Within AM05, NaLiBeGeSe4 (I-4) (remark: doubtful: the cell and its end members may not have kept one structure) is found to have a mixing energy relative to Na2BeGeSe4 and Li2BeGeSe4 in the I-4 structure of 10.11 meV atom⁻¹.